First-principles data

According to r²SCAN, TaV4W (F-43m) has a bulk modulus B of 233 GPa.
According to r²SCAN, ordered Hf0.5Zr0.5Pd (Amm2) has a bulk modulus B of 153 GPa.
At the r²SCAN level, Mg2PtGaO6 (R3) shows a bulk modulus B of 191 GPa.
According to r2SCAN+rVV10, RbK2TlBr4 (P2/m) has a bulk modulus B of 18 GPa.